Calculated properties

With PBEsol+D3(BJ), we obtain for triclinic ordered MgSi0.5Ge0.5P0.5Sb1.5 (space group P1) a calculated band gap Eg of 0.65 eV. Calculations on tetragonal AgAlSiTe4 (space group I-4) with TPSS yield a calculated band gap Eg of 1.32 eV.